As measured, TaCo2 (Fd-3m) has a = 6.761 Å (C15, 298 K). As measured, TaCo2 (α, MgZn2 type, P63/mmc) has a density of 12.73 g/cm³ (X-ray density, X-ray diffraction). At the r2SCAN level, C15 TaCo2 (space group Fd-3m) shows a density of 12.88 g/cm³, a mean NN distance of 2.526 angstrom, a length of lattice vector a of 6.756 angstrom and an average Ta-site bond length (16 nearest neighbors) of 2.832 angstrom. At the LDA+U level, Li8TiSnO8 (space group Amm2, #38) shows a conduction-band effective mass of 0.76 mₑ.